{"formula": "the first transition state in the aqueous cleavage of the Si-N bond of Si(OH)2F-NHSiH3 (a cluster model of silicon nitride) by H3PO4 with H3O⁺", "case": "3 further explicit waters, etchant at 1 mol/L, its parts already together, associative path; at this point: Si-O forms", "xc": "ωB97M-V/SMD//B3LYP-D4", "Si–N(leaving group) Wiberg bond index": 0.57, "IAO charge on the central Si atom [e]": 1.96, "intrinsic atomic orbital (IAO) charge of the departing nitrogen [e]": -0.96, "Si-O Wiberg bond order (forming bond)": 0.16}
{"formula": "the first intermediate in the aqueous cleavage of the Si-N bond of SiF2-NH in the ring SiF2NH(SiH2NH)3 (a cluster model of silicon nitride) by water", "case": "3 further explicit waters, in pure water, associative path; at this point: adduct", "xc": "ωB97M-V/SMD//B3LYP-D4", "Si–N(leaving group) Wiberg bond index": 0.77, "IAO charge on the central Si atom [e]": 1.87, "intrinsic atomic orbital (IAO) charge of the departing nitrogen [e]": -1.19, "bond order (Wiberg) of the new Si–O linkage": 0.40}
{"formula": "third transition state in the aqueous cleavage of the Si-N bond of Si(NH2)2(OH)-NH2 (a cluster model of silicon nitride) by acid hydrolysis with H3O⁺", "case": "3 further explicit waters, etchant at 1 mol/L, associative path; at this point: 2 H transfers", "xc": "ωB97M-V/SMD//B3LYP-D4", "Si–N(leaving group) Wiberg bond index": 0.39, "IAO charge on the central Si atom [e]": 1.77, "intrinsic atomic orbital (IAO) charge of the departing nitrogen [e]": -0.77}
{"formula": "first intermediate on the reaction path for Si–N cleavage by OH⁻(aq) in SiCN modeled as the SiF3-N(CH3)2 cluster", "case": "3 further explicit waters, etchant at 1 mol/L, associative path; at this point: adduct", "xc": "ωB97M-V/SMD//B3LYP-D4", "Si–N(leaving group) Wiberg bond index": 0.70, "IAO charge on the central Si atom [e]": 1.94, "intrinsic atomic orbital (IAO) charge of the departing nitrogen [e]": -0.70, "bond order (Wiberg) of the new Si–O linkage": 0.69}
{"formula": "the second transition state in the aqueous cleavage of the Si-N bond of Si(NH2)(OH)2-NHSiH3 (a cluster model of silicon nitride) by HF with HCl", "case": "3 further explicit waters, etchant at 1 mol/L, its parts already together, associative path; at this point: H transfer", "xc": "ωB97M-V/SMD//B3LYP-D4", "Si–N(leaving group) Wiberg bond index": 0.61, "IAO charge on the central Si atom [e]": 1.87, "intrinsic atomic orbital (IAO) charge of the departing nitrogen [e]": -1.08}
{"formula": "the fifth intermediate in the aqueous cleavage of the Si-N bond of Si(NH2)2(OH)-NHSiH3 (a cluster model of silicon nitride) by HF", "case": "2 further explicit waters, etchant at 1 mol/L, associative path; at this point: adduct", "xc": "ωB97M-V/SMD//B3LYP-D4", "Si–N(leaving group) Wiberg bond index": 0.48, "IAO charge on the central Si atom [e]": 1.81, "intrinsic atomic orbital (IAO) charge of the departing nitrogen [e]": -0.98, "bond order (Wiberg) of the new Si–F linkage": 0.47}
{"formula": "intermediate 2 for water attack cleaving the Si–N bond of Si(OH)3–NHSiH3, a cluster model of silicon nitride, in aqueous solution", "case": "4 further explicit waters, in pure water, associative path; at this point: adduct", "xc": "ωB97M-V/SMD//B3LYP-D4", "Si–N(leaving group) Wiberg bond index": 0.42, "IAO charge on the central Si atom [e]": 1.85, "intrinsic atomic orbital (IAO) charge of the departing nitrogen [e]": -0.94}
{"formula": "third transition state in the aqueous cleavage of the Si-N bond of Si(NH2)2(OH)-NHSiH3 (a cluster model of silicon nitride) by F⁻", "case": "4 further explicit waters, etchant at 1 mol/L, associative path; at this point: Si-N breaks and H transfer", "xc": "ωB97M-V/SMD//B3LYP-D4", "Si–N(leaving group) Wiberg bond index": 0.20, "IAO charge on the central Si atom [e]": 1.83, "intrinsic atomic orbital (IAO) charge of the departing nitrogen [e]": -0.98}
{"formula": "second TS of Si-N bond breaking in the Si₃N₄ model cluster Si(NH2)F2-NHSiH3 by HF2⁻ together with NH4⁺ in aqueous solution", "case": "3 further explicit waters, etchant at 1 mol/L, its parts already together, associative path; at this point: H transfer", "xc": "ωB97M-V/SMD//B3LYP-D4", "Si–N(leaving group) Wiberg bond index": 0.80, "IAO charge on the central Si atom [e]": 1.93, "intrinsic atomic orbital (IAO) charge of the departing nitrogen [e]": -1.19}
{"formula": "IM3 in the aqueous-phase reaction of HF2⁻ with the Si-N bond of Si(NHSiH3)2(NH2)-NHSiH3 (Si₃N₄ cluster model)", "case": "3 further explicit waters, etchant at 1 mol/L, associative path; at this point: adduct", "xc": "ωB97M-V/SMD//B3LYP-D4", "Si–N(leaving group) Wiberg bond index": 0.55}
{"formula": "aqueous OH⁻ + Si(NH2)2(OH)-NHSiH3 (nitride cluster model), fourth transition state of Si-N bond cleavage", "case": "4 further explicit waters, etchant at 1 mol/L, associative path; at this point: H transfer", "xc": "ωB97M-V/SMD//B3LYP-D4", "Si–N(leaving group) Wiberg bond index": 0.38, "IAO charge on the central Si atom [e]": 1.76, "intrinsic atomic orbital (IAO) charge of the departing nitrogen [e]": -0.95}
{"formula": "fourth intermediate in the aqueous cleavage of the Si-N bond of Si(NHSiH3)F2-NHSiH3 (a cluster model of silicon nitride) by two HF", "case": "3 further explicit waters, etchant at 1 mol/L, its parts already together, associative path; at this point: adduct", "xc": "ωB97M-V/SMD//B3LYP-D4", "Si–N(leaving group) Wiberg bond index": 0.47, "IAO charge on the central Si atom [e]": 1.92, "intrinsic atomic orbital (IAO) charge of the departing nitrogen [e]": -0.92, "bond order (Wiberg) of the new Si–O linkage": 0.45}
{"formula": "third transition state of H2PO4⁻ attack on the silicon nitride model cluster Si(OH)2F-NHSiH3 in aqueous solution (Si–N cleavage pathway)", "case": "3 further explicit waters, etchant at 1 mol/L, associative path; at this point: Si-N breaks", "xc": "ωB97M-V/SMD//B3LYP-D4", "Si–N(leaving group) Wiberg bond index": 0.10, "IAO charge on the central Si atom [e]": 1.97, "intrinsic atomic orbital (IAO) charge of the departing nitrogen [e]": -1.01}
{"formula": "second activated complex formed as HF acts with H3O⁺ to break the Si–N bond of SiF3-NHBH2 (a cluster mimicking SiBN) in aqueous solution", "case": "3 further explicit waters, etchant at 1 mol/L, its parts already together, associative path; at this point: H transfer", "xc": "ωB97M-V/SMD//B3LYP-D4", "Si–N(leaving group) Wiberg bond index": 0.56, "IAO charge on the central Si atom [e]": 2.06, "intrinsic atomic orbital (IAO) charge of the departing nitrogen [e]": -0.92}
{"formula": "second transition state in the aqueous cleavage of the Si-N bond of Si(NH2)2-NH in the ring Si(NH2)2NH(SiH2NH)3 (a cluster model of silicon nitride) by water (helped by H3PO4)", "case": "3 further explicit waters, etchant at 1 mol/L, associative path; at this point: 2 H transfers", "xc": "ωB97M-V/SMD//B3LYP-D4", "Si–N(leaving group) Wiberg bond index": 0.73, "IAO charge on the central Si atom [e]": 1.72, "intrinsic atomic orbital (IAO) charge of the departing nitrogen [e]": -1.19}
{"formula": "aqueous HF + Si(NHSiH3)2(NH2)-NHSiH3 (nitride cluster model), fourth transition state of Si-N bond cleavage", "case": "3 further explicit waters, etchant at 1 mol/L, associative path; at this point: Si-N breaks", "xc": "ωB97M-V/SMD//B3LYP-D4", "Si–N(leaving group) Wiberg bond index": 0.17, "IAO charge on the central Si atom [e]": 1.80, "intrinsic atomic orbital (IAO) charge of the departing nitrogen [e]": -0.98}
{"formula": "TS2 of aqueous H3PO4/H3O⁺ etching of the Si-N bond in Si(NH2)2(OH)-N(SiH3)2, a silicon nitride cluster", "case": "3 further explicit waters, etchant at 1 mol/L, its parts already together, associative path; at this point: H transfer", "xc": "ωB97M-V/SMD//B3LYP-D4", "Si–N(leaving group) Wiberg bond index": 0.74, "IAO charge on the central Si atom [e]": 1.77, "intrinsic atomic orbital (IAO) charge of the departing nitrogen [e]": -1.33}
{"formula": "second intermediate in the aqueous cleavage of the Si-N bond of Si(NH2)F2-N(SiH3)2 (a cluster model of silicon nitride) by OH⁻ with N(CH3)4⁺", "case": "3 further explicit waters, etchant at 1 mol/L, its parts already together, associative path; at this point: adduct", "xc": "ωB97M-V/SMD//B3LYP-D4", "Si–N(leaving group) Wiberg bond index": 0.56, "IAO charge on the central Si atom [e]": 1.84, "intrinsic atomic orbital (IAO) charge of the departing nitrogen [e]": -1.33}
{"formula": "fourth intermediate in the aqueous cleavage of the Si-N bond of SiF3-NHSi(OH)3 (a cluster model of silicon nitride) by H3PO4", "case": "3 further explicit waters, etchant at 1 mol/L, associative path; at this point: adduct", "xc": "ωB97M-V/SMD//B3LYP-D4", "Si–N(leaving group) Wiberg bond index": 0.41, "IAO charge on the central Si atom [e]": 1.93, "intrinsic atomic orbital (IAO) charge of the departing nitrogen [e]": -0.97}
{"formula": "the third transition state in the aqueous cleavage of the Si-N bond of SiF3-NHSiH3 (a cluster model of silicon nitride) by F⁻", "case": "4 further explicit waters, etchant at 1 mol/L, associative path; at this point: 2 H transfers", "xc": "ωB97M-V/SMD//B3LYP-D4", "Si–N(leaving group) Wiberg bond index": 0.52, "IAO charge on the central Si atom [e]": 1.95, "intrinsic atomic orbital (IAO) charge of the departing nitrogen [e]": -1.07}
{"formula": "third transition state in the aqueous cleavage of the Si-N bond of Si(NH2)F2-N(SiH3)2 (a cluster model of silicon nitride) by HF2⁻ with NH4⁺", "case": "3 further explicit waters, etchant at 1 mol/L, its parts already together, associative path; at this point: Si-F forms", "xc": "ωB97M-V/SMD//B3LYP-D4", "Si–N(leaving group) Wiberg bond index": 0.71, "IAO charge on the central Si atom [e]": 1.93, "intrinsic atomic orbital (IAO) charge of the departing nitrogen [e]": -1.34, "Si-F Wiberg bond order (forming bond)": 0.09}
{"formula": "intermediate 2 for water attack cleaving the Si–N bond of SiF3–N(SiH3)2, a cluster model of silicon nitride, in aqueous solution", "case": "2 further explicit waters, in pure water, associative path; at this point: adduct", "xc": "ωB97M-V/SMD//B3LYP-D4", "Si–N(leaving group) Wiberg bond index": 0.65, "IAO charge on the central Si atom [e]": 1.93, "intrinsic atomic orbital (IAO) charge of the departing nitrogen [e]": -1.33}
{"formula": "fourth transition state in the aqueous cleavage of the Si-N bond of SiF3-N(SiH3)2 (a cluster model of silicon nitride) by F⁻", "case": "1 further explicit water, etchant at 1 mol/L, associative path; at this point: Si-N breaks", "xc": "ωB97M-V/SMD//B3LYP-D4", "Si–N(leaving group) Wiberg bond index": 0.15, "IAO charge on the central Si atom [e]": 2.00, "intrinsic atomic orbital (IAO) charge of the departing nitrogen [e]": -1.14}
{"formula": "sixth transition state in the aqueous cleavage of the Si-N bond of Si(NH2)3-N(CH3)SiH3 (a cluster model of SiCN) by HF with H3O⁺", "case": "3 further explicit waters, etchant at 1 mol/L, its parts already together, associative path; at this point: H transfer", "xc": "ωB97M-V/SMD//B3LYP-D4", "Si–N(leaving group) Wiberg bond index": 0.46, "IAO charge on the central Si atom [e]": 1.76, "intrinsic atomic orbital (IAO) charge of the departing nitrogen [e]": -0.78}